DFT results

- bare Cu(111), surface Cu atom (bonded to 9 Cu, and to Cl and Mo of the adsorbate; 0.1 Å above the adsorbate-free surface's top heavy atom) beside intact adsorbed MoO2Cl2, coverage 1.14 per nm²: PBEsol ΔSCF on r2SCAN+rVV10 geometries (remark: its lab check passed, but had no case like this; partly dissociated, with a bond stretched by over 18%; at best metastable, as a reacted form is lower) Cu 2p3/2 BE (vs. E_F, one-point calibration to experiment) 932.59 eV, Cu 2p3/2 chemical shift referenced to the substrate's own Cu 2p3/2 line -0.22 eV